Computed values

1. gaseous AsOBr3, name: tribromooxoarsenic: binary-encounter-Bethe (BEB) theory on Hartree-Fock orbitals with an ωB97M-V threshold (remark: not checked against measurements) 12 eV total electron ionisation (EI) cross-section 0.256 Å²
2. gaseous SiF3(OAc), name: (acetato)trifluorosilane: binary-encounter-Bethe (BEB) theory on G0W0 levels//ωB97X-D3(BJ) (remark: not checked against measurements) 12 eV total electron ionisation (EI) cross-section 0.0180 Å², 15 eV total electron ionisation (EI) cross-section 0.320 Å², 20 eV total electron ionisation (EI) cross-section 2.07 Å², 30 eV total electron ionisation (EI) cross-section 6.09 Å², 50 eV total electron ionisation (EI) cross-section 10.4 Å², 70 eV total electron ionisation (EI) cross-section 12.0 Å²
3. gaseous CuClBr, name: bromochlorocopper: binary-encounter-Bethe (BEB) theory on Hartree-Fock orbitals with an ωB97M-V threshold (remark: not checked against measurements) 12 eV total electron ionisation (EI) cross-section 0.228 Å², 15 eV total electron ionisation (EI) cross-section 1.59 Å²
4. gaseous ZrH2F2, name: difluorodihydridozirconium: binary-encounter-Bethe (BEB) theory on G0W0 levels//ωB97X-D3(BJ) (remark: not checked against measurements) 12 eV total electron ionisation (EI) cross-section 0.108 Å², 15 eV total electron ionisation (EI) cross-section 0.835 Å², 20 eV total electron ionisation (EI) cross-section 2.44 Å², 30 eV total electron ionisation (EI) cross-section 4.70 Å², 50 eV total electron ionisation (EI) cross-section 6.64 Å², 70 eV total electron ionisation (EI) cross-section 7.30 Å²
5. gaseous Sn(OMe)4, name: tetramethoxotin: binary-encounter-Bethe (BEB) theory on Hartree-Fock orbitals with an ωB97M-V threshold (remark: not checked against measurements) 12 eV total electron ionisation (EI) cross-section 0.665 Å², 15 eV total electron ionisation (EI) cross-section 2.25 Å²
6. gaseous MeN=CH2, name: N-methylmethanimine: binary-encounter-Bethe (BEB) theory on G0W0 levels//ωB97X-D3(BJ) (remark: not checked against measurements) 12 eV total electron ionisation (EI) cross-section 0.234 Å², 15 eV total electron ionisation (EI) cross-section 0.876 Å², 20 eV total electron ionisation (EI) cross-section 2.45 Å², 30 eV total electron ionisation (EI) cross-section 4.97 Å², 50 eV total electron ionisation (EI) cross-section 7.14 Å², 70 eV total electron ionisation (EI) cross-section 7.65 Å²